| compound | space group | system | method | transition level above valence band (+2/0) [eV] | transition level below conduction band (+2/0) [eV] |
|---|---|---|---|---|---|
| aragonite CaCO3 | Pnma | S on O's site, site 4c at 0.1 0.25 0.58 | HSE06 | 1.14 | 5.08 |